DFT results

| crystal | space group | case | theory | remark | result |
|---|---|---|---|---|---|
| beta-Si3N4 | P63/m | neutral point defect V_Si, supercell of 28 atoms | LDA | doubtful: the moment doesn't fit the electron count, so bands are partly filled on this k-mesh | net spin magnetisation per cell 1.778 μ_B; maximum local spin moment 0.581 μ_B |
| LiOH | - | neutral point defect V_Li in a sheet, 24-atom cell, chemical potentials of the pure elements | MACE-MPA-0 (machine-learned potential) | - | defect formation enthalpy ΔH_f 4.19 eV |
| Mn3ZnF8 | P2/m | - | SevenNet-0 (machine-learned potential) | - | compression modulus 82 GPa |
| InAlBi2 | R-3m | - | PBE | - | V/N 29.2 A^3/atom |